Simulation summary

| Compound | Space group | System | Method | Remark | Result |
|---|---|---|---|---|---|
| MgSn4Se5 | C2/m | - | GAM | - | DOS within ~0.4 eV of E<sub>F</sub> 0.057 states/eV per atom |
| AuCa<sub>2</sub>Pd<sub>3</sub> | R-3m | - | DFT-LDA | - | DOS within ~0.4 eV of E<sub>F</sub> 0.457 states/eV per atom |
| C<sub>7</sub>Mo<sub>2</sub>Si<sub>5</sub> | R3m | - | GGA-PBEsol | - | DOS within ~0.4 eV of E<sub>F</sub> 0.267 states/eV per atom |
| Ag<sub>2</sub>Al<sub>9</sub>Ti | P4/mmm | Au at the Ag position, site fraction 1/8 | optB88-vdW | - | DOS within ~0.4 eV of E<sub>F</sub> 0.408 states/eV per atom |
| Ge<sub>2</sub>Nb<sub>3</sub> (100) surface | P4/mbm | film thickness 10.2 Å | r2SCAN meta-GGA | - | ⟨d<sub>NN</sub>⟩ 2.620 angstrom; vertical distance between the film's topmost and bottommost nuclei 8.951 angstrom; minimum nearest-neighbour distance 2.570 angstrom |
| CaIn<sub>2</sub>Pd<sub>4</sub> (100) surface | P4<sub>2</sub>/mnm | film thickness 11.7 Å | HSE06 hybrid DFT | doubtful: it includes the strain energy of another functional's geometry | specific surface energy 0.98 J/m^2 |
| AgCuLa<sub>2</sub> (100) surface | Pmn2<sub>1</sub> | film thickness 9.4 Å | BLYP | - | DOS within ~0.2 eV of E<sub>F</sub> 1.145 states/eV per atom |
| MgN<sub>5</sub>Ti<sub>4</sub> (010) surface | Immm | film thickness 6.3 Å | HSE06 hybrid DFT | doubtful: it includes the strain energy of another functional's geometry | specific surface energy 1.29 J/m^2 |
| TiS (titanium monosulphide) | P-6m2 | - | DFT-LDA | - | DOS within ~0.4 eV of E<sub>F</sub> 0.376 states/eV per atom |
| α-nickel(II) molybdate | - | W at the Mo position (site 1 of 2), 12.5% W-doped | HSE06 hybrid DFT | - | lattice constant a 9.602 angstrom; b-axis lattice constant 8.783 angstrom; lattice parameter c 7.642 angstrom; avg. dopant–NN distance (4 neighbors) 1.818 angstrom; volume change per atom 0.102 % |
| Ga<sub>2</sub>PSb (11-20) surface | P3m1 | film thickness 8.1 Å | PET-OMat-S (machine-learned potential) | - | specific surface energy 0.35 J/m^2 |
| Rb2CrH5 | P4/mmm | - | HSE06 hybrid DFT | not the ground state | theoretical max. energy gap near E<sub>F</sub> 3.207 eV; theoretical HOMO-LUMO energy gap ΔE<sub>HL</sub> 3.207 eV; max. atomic spin moment m<sub>s</sub> 2.408 μB |
| CdMgSSe (100) surface | Pmn2<sub>1</sub> | film thickness 10.4 Å | HSE06 hybrid DFT | - | ⟨d<sub>NN</sub>⟩ 2.475 angstrom; vertical distance between the film's topmost and bottommost nuclei 8.965 angstrom; minimum nearest-neighbour distance 2.362 angstrom |
| Ca3Ag2 | P4/mbm | - | MS0 | - | DOS within ~0.2 eV of E<sub>F</sub> 0.719 states/eV per atom |
| Al<sub>6</sub>ScTi | P4/mmm | neutral Al antisite on the Sc site, 32-atom supercell | HSE12s | - | DOS within ~0.4 eV of E<sub>F</sub> 0.352 states/eV per atom |
| MnTa<sub>3</sub> (110) surface | P4/mmm | film thickness 8.8 Å | BEEF-vdW | doubtful: it includes the strain energy of another functional's geometry | specific surface energy 2.78 J/m^2 |